Calculations on ordered Hg0.5Cd0.5S (space group I-42d, #122) with HSE06 with spin-orbit coupling where it matters, at 300 K yield an electron density-of-states effective mass (HSE06) of 0.12 m_e.